Crystal, Case, Theory, Remark, Leading-edge position of the O K-edge XAS at σ_abs = 0.25 Mb [eV], Intensity-weighted mean energy of the O K-edge absorption (528–548 eV) [eV], Photon energy at the only peak of the oxygen K-edge X-ray absorption spectrum [eV]
low-density amorphous InGaZnO4 (5.53 g/cm³), "mean spectrum of 8 random O atoms, no defects, quench #1, broadening = 1 eV, energy calibrated to expt. ZnO peak", r2SCAN with a full core hole, such values missed their lab check; a learned potential made the glass, 531.72, 538.41, 534.1